First-principles data

## tetragonal LiBa2Ag3Sb4 (lithium barium silver antimonide) (P-4m2, #115), 121Sb Mössbauer resonance
r2SCAN+rVV10 results
average isomer shift relative to InSb: -0.27 mm/s

## monoclinic UCuSb2 (uranium copper antimonide) (P21/m, #11), 121Sb Mössbauer resonance
r2SCAN results
average isomer shift relative to InSb: 0.37 mm/s